amorphous InGaZnO4 generated with a cooling rate of 270 K/ps, O atom (bonded to 2 In and 1 Ga; 2.94 Å from the defect) at interstitial H (charge +1; as a hydroxyl; nearest metals Ga at 2.3 Å, Ga at 2.5 Å, In at 3.2 Å, Ga at 3.4 Å and In at 3.5 Å)
functional: LAK on r²SCAN geometries
remark: such values missed their lab check; a learned potential made the glass; includes a lasting rearrangement of the glass
quadrupole coupling C_Q of ¹⁷O: 4.46 MHz